Calculated properties

According to HISS, molecular O2 trapped interstitially in an amorphous In/Ga/Zn oxide, In:Ga:Zn = 10:1:1 (site beside a cavity, triplet O2 when q = 0, no metal–O bond at either end) (remark: a learned potential made the glass; not checked against measurements, and a related check on crystals missed; one site in one model; includes a lasting rearrangement of the glass) has a (0/2-) CTL below the CBM of 0.64 eV and a (-/2-) CTL below the CBM of 0.48 eV.
According to HISS, nitrogen substituting for oxygen in amorphous InGaZnO4 with a low density of 5.53 g/cm³ (O site coordinated by two Zn (2.07, 2.17 Å) and two In (2.09, 2.15 Å) in the pristine host) (remark: a learned potential made the glass; not checked against measurements, and a related check on crystals missed; one site in one model) has a (+/-) CTL below the CBM of 1.29 eV and a (+/-) CTL above the VBM of 2.01 eV.
According to HISS, interstitial O in amorphous In-Ga oxide (In:Ga = 1:1) (at a site where it rests at charge 0 as a peroxide ion, with O bonded to In at 2.19 Å, In at 2.24 Å, Ga at 2.33 Å, and O bonded to Ga at 1.87 Å, In at 2.36 Å) (remark: a learned potential made the glass; not checked against measurements, and a related check on crystals missed; a single hole may be bound too weakly; one site in one model) has a (0/-) CTL below the CBM of 1.28 eV, a (-/2-) CTL below the CBM of 1.19 eV, a (0/-) CTL above the VBM of 2.23 eV and a (-/2-) CTL above the VBM of 2.31 eV.
At the HISS level, amorphous indium gallium zinc oxide (In:Ga:Zn = 5:1:6 in atomic ratio) with interstitial oxygen (at a site where it rests at charge 0 as a peroxide ion, with O bonded to In at 2.24 Å, In at 2.31 Å, Zn at 2.42 Å, and O bonded to In at 2.20 Å, In at 2.31 Å, In at 2.35 Å) (remark: a learned potential made the glass; not checked against measurements, and a related check on crystals missed; one site in one model) shows a (0/2-) CTL below the CBM of 0.92 eV and a (0/2-) CTL above the VBM of 2.16 eV.
At the DFT-HSE06 level, a peroxy linkage formed by self-trapped holes (charge state +2) in an amorphous oxide of In and Zn in the atomic ratio 1:2 (on atoms within a few Å of an O site at the top of the valence band, originally bonded to Zn at 1.91 Å, Zn at 2.00 Å, In at 2.11 Å, Zn at 2.40 Å) (remark: a learned potential made the glass; not checked against measurements, and a related check on crystals missed; one site in one model) shows a (2+/0) CTL below the CBM of 1.23 eV and a (2+/0) CTL above the VBM of 0.76 eV.
According to HISS, O interstitial defect in amorphous In2O3 (site geometry at q = 0: peroxide, O(1)–In 2.13, 2.32 Å, O(2)–In 2.18, 2.20, 2.47 Å) (remark: a learned potential made the glass; not checked against measurements, and a related check on crystals missed; a single hole may be bound too weakly; one site in one model) has a (0/-) CTL below the CBM of 1.67 eV, a (-/2-) CTL below the CBM of 1.37 eV, a (0/-) CTL above the VBM of 1.17 eV and a (-/2-) CTL above the VBM of 1.47 eV.
At the DFT-HSE06 level, amorphous indium gallium zinc oxide (In:Ga:Zn = 1:2:1 in atomic ratio) with interstitial oxygen (at a site where it rests at charge 0 as a peroxide ion, with O bonded to Zn at 2.08 Å, Ga at 2.17 Å, In at 2.22 Å, and O bonded to Ga at 2.12 Å, In at 2.18 Å) (remark: a learned potential made the glass; not checked against measurements, and a related check on crystals missed; a single hole may be bound too weakly; one site in one model; a lower form of another sort isn't counted) shows a (0/-) CTL below the CBM of 0.68 eV, a (-/2-) CTL below the CBM of 1.85 eV, a (0/-) CTL above the VBM of 1.88 eV and a (-/2-) CTL above the VBM of 0.71 eV.
According to DFT-r2SCAN, interstitial H in amorphous In-Ga-Zn oxide (In:Ga:Zn = 2:1:2) (161-atom sample no. 7) (remark: a learned potential made the glass; not checked against measurements; the RPA puts such levels lower in energy; the trap may ionise in a larger cell) has a thermodynamic (+1/-1) level measured downwards from the conduction band minimum, with the site optimized separately for each charge state of -0.70 eV.
According to DFT-HSE06, amorphous indium gallium zinc oxide (In:Ga:Zn = 2:1:1 in atomic ratio) with interstitial oxygen (peroxide configuration when the defect charge is 0, one O coordinated by Ga (2.01 Å) and In (2.18 Å), the other by three In (2.20, 2.21, 2.60 Å)) (remark: a learned potential made the glass; not checked against measurements, and a related check on crystals missed; the RPA puts such levels lower in energy; one site in one model) has a (0/2-) CTL below the CBM of 0.61 eV.
According to DFT-HSE06, substrate-free 1L h-BN with one adsorbed Ru atom (remark: the conduction band edge is a weakly bound state; such values missed their lab check) has a (+/0) CTL below the CBM of 4.34 eV and a (0/-) CTL below the CBM of 0.74 eV.
At the HSE06 (relaxed in HSE06) level, N on O's site in amorphous In-Ga oxide (In:Ga = 2:1) (at an O site originally bonded to Ga at 1.92 Å, Ga at 1.94 Å, In at 2.06 Å) (remark: a learned potential made the glass; not checked against measurements, and a related check on crystals missed; the RPA puts such levels lower in energy; one site in one model; the glass itself moved as HSE06 relaxed it) shows a (+/-) CTL below the CBM of 0.05 eV.